silicon-I, complex formed by a substitutional Zn atom and an interstitial H atom, charge 0, C1 but nearly Cs symmetry, atom: the defect's H, with 1 Si and 1 Zn as neighbours by r2SCAN meta-GGA → bond angle Si-H-Zn 159 degrees